At the PBE+U level, cubic Mn3Sb4O6F6 (space group I-43m) shows a total magnetic moment per atom of 0.3 μ_B/atom.